{"formula": "hexagonal SrHgO₂", "sg": "No. 194", "case": "at the lattice parameters of CaHgO₂", "xc": "r²SCAN", "remark": "doubtful: two programs disagree under PBEsol", "birefringence n∥ − n⊥ relative to the optic axis": 0.238}
{"formula": "rhombohedral Cd₂Be₂S₃Se", "sg": "No. 160", "xc": "GGA-PBEsol", "remark": "doubtful: two programs disagree under PBEsol", "birefringence n∥ − n⊥ relative to the optic axis": 0.096}
{"formula": "Ca3In2O6", "sg": "I4/mmm", "xc": "r²SCAN", "remark": "doubtful: two programs disagree under PBEsol", "birefringence n∥ − n⊥ relative to the optic axis": -0.049}
{"formula": "cubic Ca₈N₄Se", "sg": "No. 216", "xc": "GGA-PBEsol", "birefringence n∥ − n⊥ relative to the optic axis": 0.000}
{"formula": "ScCuS2", "sg": "R-3m", "xc": "GGA-PBEsol", "remark": "doubtful: two programs disagree under PBEsol", "birefringence n∥ − n⊥ relative to the optic axis": 0.140}
{"formula": "K3InNb2O8", "sg": "P-3m1", "xc": "r²SCAN", "remark": "doubtful", "birefringence n∥ − n⊥ relative to the optic axis": 0.035}
{"formula": "Ruddlesden-Popper Ba₂PbO₄", "sg": "No. 139", "xc": "r²SCAN", "remark": "doubtful: two programs disagree under PBEsol", "birefringence n∥ − n⊥ relative to the optic axis": 0.025}
{"formula": "tetragonal CaTiN₂", "sg": "No. 122", "case": "at the lattice parameters of CaSnN₂", "xc": "r²SCAN", "remark": "doubtful: two programs disagree under PBEsol", "birefringence n∥ − n⊥ relative to the optic axis": -0.095}
{"formula": "Mg2CdZnTe4", "sg": "P-4m2", "case": "at 6 GPa", "xc": "r²SCAN", "remark": "doubtful: two programs disagree under PBEsol", "birefringence n∥ − n⊥ relative to the optic axis": -0.012}
{"formula": "tetragonal ordered Mg₀.₈Cd₀.₂S", "sg": "No. 119", "xc": "GGA-PBEsol", "birefringence n∥ − n⊥ relative to the optic axis": -0.011}
{"formula": "rhombohedral SnPbHf₂O₆", "sg": "No. 160", "xc": "GGA-PBEsol", "remark": "doubtful: two programs disagree under PBEsol", "birefringence n∥ − n⊥ relative to the optic axis": -0.068}
{"formula": "cubic BeSe₂", "sg": "No. 205", "xc": "LDA", "birefringence n∥ − n⊥ relative to the optic axis": 0.000}
{"formula": "tetragonal RbMgAgTe₂", "sg": "No. 119", "case": "+0.5% uniaxial deformation along [001]", "xc": "r²SCAN", "remark": "doubtful: two programs disagree under PBEsol", "birefringence n∥ − n⊥ relative to the optic axis": -0.153}
{"formula": "rhombohedral CdHfN₂", "sg": "No. 166", "xc": "GGA-PBEsol", "remark": "doubtful: two programs disagree under PBEsol", "birefringence n∥ − n⊥ relative to the optic axis": -0.227}
{"formula": "rhombohedral Ba₂MgAlBO₆", "sg": "No. 160", "xc": "r²SCAN", "remark": "doubtful: two programs disagree under PBEsol", "birefringence n∥ − n⊥ relative to the optic axis": -0.043}
{"formula": "AgMgZnGaS4", "sg": "I-4", "xc": "GGA-PBEsol", "remark": "doubtful: two programs disagree under PBEsol", "birefringence n∥ − n⊥ relative to the optic axis": -0.036}
{"formula": "tetragonal MgWO₄", "sg": "No. 88", "xc": "GGA-PBEsol", "remark": "doubtful: two programs disagree under PBEsol", "birefringence n∥ − n⊥ relative to the optic axis": 0.035}
{"formula": "SnS2", "sg": "Fd-3m", "xc": "GGA-PBEsol", "birefringence n∥ − n⊥ relative to the optic axis": 0.000, "measured": "SnS2 (CdI2 type, P-3m1): size of the birefringence 0.69 (single crystal, at 690 nm)"}
{"formula": "cubic Ba₃NF₃", "sg": "No. 221", "xc": "GGA-PBEsol", "birefringence n∥ − n⊥ relative to the optic axis": 0.000}
{"formula": "AlGaAs2O8", "sg": "I-4m2", "xc": "GGA-PBEsol", "remark": "doubtful: two programs disagree under PBEsol", "birefringence n∥ − n⊥ relative to the optic axis": 0.196}
{"formula": "cubic Ba₃SnTe₄", "sg": "No. 221", "xc": "GGA-PBEsol", "birefringence n∥ − n⊥ relative to the optic axis": 0.000}
{"formula": "cubic RbVCl₆", "sg": "No. 216", "xc": "EV93", "birefringence n∥ − n⊥ relative to the optic axis": 0.000}
{"formula": "hexagonal SrCaNBr", "sg": "No. 186", "xc": "GGA-PBEsol", "remark": "doubtful: two programs disagree under PBEsol", "birefringence n∥ − n⊥ relative to the optic axis": -0.043}
{"formula": "rhombohedral BaTiO3", "sg": "R3m", "xc": "GGA-PBEsol", "remark": "doubtful: two programs disagree under PBEsol", "birefringence n∥ − n⊥ relative to the optic axis": -0.090, "measured": "BaTiO3 (phase not stated): size of the birefringence 0.061 (single crystal, at 546 nm, melt-grown, ferroelectric phase)"}
{"formula": "tetragonal AgAlSiSe₄", "sg": "No. 82", "xc": "r²SCAN", "remark": "doubtful: two programs disagree under PBEsol", "birefringence n∥ − n⊥ relative to the optic axis": -0.047}
{"formula": "trigonal MgZn₂F₆", "sg": "No. 162", "case": "pressurized to 16 GPa", "xc": "r²SCAN", "remark": "doubtful: two programs disagree under PBEsol", "birefringence n∥ − n⊥ relative to the optic axis": -0.040}
{"formula": "GeO2", "sg": "Pa-3", "xc": "GGA-PBEsol", "birefringence n∥ − n⊥ relative to the optic axis": 0.000, "measured": "GeO2 (hexagonal, P3121): size of the birefringence 0.04"}
{"formula": "cubic Cs₂AgRhCl₆", "sg": "No. 225", "case": "at the lattice parameters of Cs₂KRhCl₆", "xc": "r²SCAN", "birefringence n∥ − n⊥ relative to the optic axis": 0.000}
{"formula": "half-Heusler VCoGe", "xc": "GGA-PBEsol", "birefringence n∥ − n⊥ relative to the optic axis": 0.000}
{"formula": "MgLa2GeO6", "sg": "R-3", "xc": "r²SCAN", "remark": "doubtful: two programs disagree under PBEsol", "birefringence n∥ − n⊥ relative to the optic axis": -0.040}
{"formula": "rhombohedral SnHfO₃", "sg": "No. 160", "xc": "GGA-PBEsol", "birefringence n∥ − n⊥ relative to the optic axis": -0.086}
{"formula": "cubic PdIn₂F₆", "sg": "No. 225", "xc": "GGA-PBEsol", "birefringence n∥ − n⊥ relative to the optic axis": 0.000, "lowest Γ-point phonon frequency excluding acoustic modes (imaginary reported as negative) [1/cm]": 16.62}